Q: What does PET-OMat-S (machine-learned potential) give for ZnYAgCa (P4mm) (remark: without LO-TO splitting)?
A: The top optical phonon is 174 cm⁻¹.

Task: estimate the DFT (r2SCAN) result for Zn3Cd2STe4 (R3m) (remark: without LO-TO splitting).
Answer: top optical phonon 307 cm⁻¹

Q: What does PET-OMat-S (machine-learned potential) give for Sr2Ag2PAs (P-6m2) (remark: without LO-TO splitting)?
A: The top optical phonon is 203 cm⁻¹.

Task: estimate the DFT (r2SCAN) result for Be2SSe (P-4m2) (remark: without LO-TO splitting).
Answer: top optical phonon 632 cm⁻¹